Calculated properties

MVS gives a freestanding sheet of monoclinic HgTeSe2 (space group C2/m) (thickness 1 layer) a CBM depth below vacuum of 3.6 eV. DFT (PBEsol) predicts that the (100) facet of tetragonal BeAg2SnS4 (space group I-42m) (7.9 Å thin film) has a CBM depth below vacuum of 4.4 eV. HSE06@PBE gives the (110) surface of antifluorite Li2S (space group Fm-3m) (8.0 Å film) a CBM depth below vacuum of 1.6 eV. hybrid DFT (HSE06) gives the (100) facet of tetragonal Rb2HgGeSe4 (space group I-4) (3.9 Å thin film) a CBM depth below vacuum of 3.4 eV. HISS+SOC gives the (110) facet of cubic Fr2NiCl6 (space group Fm-3m) (10.9 Å thin film) a CBM depth below vacuum of 5.6 eV. BEEF-vdW gives a slab model of the (11-20) surface of FrLuSe2 (with a thickness of about 8 Å, orientation given in the ordered crystal's own axes) a CBM depth below vacuum of 2.5 eV. DFT (r2SCAN) gives a freestanding sheet of chromium selenide bromide a CBM depth below vacuum of 5.7 eV. DFT (r2SCAN) predicts that the (10-10) facet of rhombohedral NaYTl2Cl6 (space group R-3) (8.7 Å thin film) has a CBM depth below vacuum of 2.6 eV. hybrid DFT (HSE06) gives the (100) facet of tetragonal ordered K0.2Na0.8I (space group I4/mmm) (9.3 Å thin film) a CBM depth below vacuum of 2.0 eV. r2SCAN+rVV10 gives the (100) facet of barite-type potassium tetrafluoroborate (8.6 Å thin film) a CBM depth below vacuum of 0.4 eV. DFT (PBEsol) gives the (100) facet of perovskite YRuO3 (5.8 Å thin film) (remark: doubtful) a CBM depth below vacuum of 4.1 eV. vdW-DF2 gives the (010) facet of triclinic ordered Cd0.6Hg0.4S0.2Te0.8 (space group P1) (9.0 Å thin film) a CBM depth below vacuum of 4.6 eV. r2SCAN+rVV10 predicts that a freestanding sheet of orthorhombic antimony trisulfide (thickness 1 layer) has a CBM depth below vacuum of 4.1 eV. DFT (PBEsol) predicts that the (110) surface of Tl5Br4I (space group I4/mmm) (13.3 Å film) has a CBM depth below vacuum of 3.0 eV. vdW-DF-cx gives the (11-20) surface of AlBN2 (space group R3m) (5.7 Å film) a CBM depth below vacuum of 2.7 eV. hybrid DFT (HSE06) gives the (0001) facet of trigonal cesium hexachlorocerate(IV) (space group P-3m1) (18.0 Å thin film) a CBM depth below vacuum of 4.5 eV. r2SCAN+rVV10 gives a sheet of PbMnBr4 (space group P2/m) (3 layers) a CBM depth below vacuum of 3.7 eV. DFT (PBEsol) gives the (100) facet of tetragonal Li2AgAsS4 (space group I-42m) (5.5 Å thin film) a CBM depth below vacuum of 4.0 eV. DFT (r2SCAN) gives the (001) surface of LaGaSe2 (space group Cmcm) (8.4 Å film) a CBM depth below vacuum of 3.8 eV. DFT (r2SCAN) gives the (001) facet of Gd2S3-type yttrium oxide (space group Pnma) (6.4 Å thin film) a CBM depth below vacuum of 3.5 eV. When Y2O3 (Ia-3) is measured, the electron affinity is 1.84 eV. PBEsol+D3(BJ) predicts that the (11-20) facet of trigonal ordered In0.25Ga0.5Al0.25P (space group P3m1) (9.8 Å thin film) has a CBM depth below vacuum of 4.0 eV. hybrid DFT (HSE06) gives the (100) surface of RbBa2TaO5 (space group Immm) (4.0 Å film) a CBM depth below vacuum of 1.1 eV. hybrid DFT (HSE06) gives the (110) facet of monoclinic KCuH2 (space group C2/m) (8.3 Å thin film) a CBM depth below vacuum of 1.2 eV. DFT (r2SCAN) predicts that a freestanding sheet of CdI2-type cobalt(II) bromide (2 layers thick) has a CBM depth below vacuum of 5.1 eV.